Within rSCAN, 2H-niobium disulfide (at 4 GPa) is found to have a density of electronic states g(E) within roughly 0.2 eV on either side of the Fermi level of 0.814 states/eV per atom.
Within GGA-PBE, Hg₂STe (space group P4/mmm) (remark: doubtful) is found to have a density of electronic states g(E) within roughly 0.2 eV on either side of the Fermi level of 0.506 states/eV per atom.
Within r²SCAN, CGe₂Si (space group P3m1) (at 16 GPa) (remark: doubtful) is found to have a density of electronic states g(E) within roughly 0.2 eV on either side of the Fermi level of 0.244 states/eV per atom.
Within GGA-PBEsol, layered perovskite Sr2MoO4 (space group I4/mmm) is found to have a density of electronic states g(E) within roughly 0.2 eV on either side of the Fermi level of 0.356 states/eV per atom.
Cd₂SSe (space group R-3m) (+0.8% biaxial strain in the (0001) plane) was studied in PBE+D3 (remark: doubtful: the average over energy may be far from the value at the Fermi level itself, and can even change the other way), where its density of electronic states g(E) within roughly 0.2 eV on either side of the Fermi level equals 0.107 states/eV per atom.
Within BLYP, HfSi₂Ti (space group P2₁/m) (+2% uniaxial strain along [010]) is found to have a density of electronic states g(E) within roughly 0.2 eV on either side of the Fermi level of 0.258 states/eV per atom.
Within WC, CoMnNiPd (space group Pmm2) (-3% biaxial strain in the (001) plane) is found to have a density of electronic states g(E) within roughly 0.2 eV on either side of the Fermi level of 0.844 states/eV per atom, an average Fermi velocity of 2.641 10⁵ m/s, a spin polarization near the Fermi level of -44.81 % and a largest atomic spin magnetic moment of 3.300 Bohr magnetons.
Within GGA-PBE, rock-salt silver fluoride (space group Fm-3m) (remark: doubtful) is found to have a density of electronic states g(E) within roughly 0.2 eV on either side of the Fermi level of 0.183 states/eV per atom.
Within vdW-DF-C09, AsNb₂S₄Sc (space group P-3m1) (remark: doubtful) is found to have a density of electronic states g(E) within roughly 0.2 eV on either side of the Fermi level of 0.257 states/eV per atom.
CoPt (space group P6₃/mmc) was studied in DFT-LDA, where its density of electronic states g(E) within roughly 0.2 eV on either side of the Fermi level equals 1.019 states/eV per atom, its average Fermi velocity equals 3.618 10⁵ m/s, its spin polarization near the Fermi level equals -61.75 % and its largest atomic spin magnetic moment equals 1.825 Bohr magnetons. In experiments on CoPt (CuAuI type, P4/mmm), the ordered moment is 1.6 μB (for Co, ordered).
Within LAK, RuCoNi (space group I4mm) is found to have a density of electronic states g(E) within roughly 0.2 eV on either side of the Fermi level of 0.769 states/eV per atom, an average Fermi velocity of 3.924 10⁵ m/s, a spin polarization near the Fermi level of -21.67 % and a largest atomic spin magnetic moment of 2.023 Bohr magnetons.
As₃BIn₂ (space group P3m1) was studied in DFT-LDA, where its density of electronic states g(E) within roughly 0.2 eV on either side of the Fermi level equals 0.069 states/eV per atom.
GeMoSi₅W₂ (space group Cm) (+1% biaxial strain in the (100) plane) was studied in r²SCAN+rVV10, where its density of electronic states g(E) within roughly 0.2 eV on either side of the Fermi level equals 0.078 states/eV per atom.
PbZrNAs (space group P3m1) (at 1 GPa) was studied in r²SCAN, where its density of electronic states g(E) within roughly 0.2 eV on either side of the Fermi level equals 0.383 states/eV per atom and its average Fermi velocity equals 7.487 10⁵ m/s.
CrN₂Ta (space group P4/mmm) (+3% biaxial strain in the (001) plane) was studied in optB86b-vdW, where its density of electronic states g(E) within roughly 0.2 eV on either side of the Fermi level equals 0.474 states/eV per atom, its average Fermi velocity equals 5.874 10⁵ m/s, its spin polarization near the Fermi level equals 12.31 %, its largest atomic spin magnetic moment equals 2.649 Bohr magnetons, its total energy per atom referenced to zero strain equals 32.93 meV/atom and its avg. in-plane stress (+ = tension) equals 15.72 GPa.
Mo₂W (space group Fmmm) was studied in WC, where its density of electronic states g(E) within roughly 0.2 eV on either side of the Fermi level equals 0.542 states/eV per atom and its average Fermi velocity equals 7.780 10⁵ m/s.